DFT results

1. m-Hf₀.₅Zr₀.₅O₂ (-111) slab in vacuum (P21/c, 6 cation layers), Hf and Zr in alternate planes, with 2 H2O taken up on each face, doped with 2 N for O and 1 O vacancy per 44 Å² cell, dopants in the outermost cation layer at the face with the higher vacuum level before doping: r²SCAN+rVV10 (remark: not checked against measurements) N solution energy E_sol (NH₃ as source, H₂O as by-product) 1.227 eV per N
2. a free-standing (111) film of 6 cation layers cut from polar orthorhombic (Pca21) HfO2, polar axis c, with 1 × (OH⁻ added on the positive face and H⁺ added on the negative face), doped with 2 N for O and 1 O vacancy per 45 Å² cell, dopants in the outermost cation layer at the polarization's negative face: r²SCAN on r²SCAN+rVV10 geometries (remark: not checked against measurements; includes a lasting rearrangement of the host) N solution energy E_sol (NH₃ as source, H₂O as by-product) 2.441 eV per N
3. free-standing (110)-cut membrane of rutile-structured SnO₂ (P42/mnm) comprising 6 cationic layers, 2×1 cell, bare, doped with 2 N for O and 1 O vacancy per 43 Å² cell, dopants in the middle layers: r²SCAN on r²SCAN+rVV10 geometries (remark: not checked against measurements) N solution energy E_sol (NH₃ as source, H₂O as by-product) 3.006 eV per N, doping-induced change in vacuum-level offset (absolute value) 0.03 eV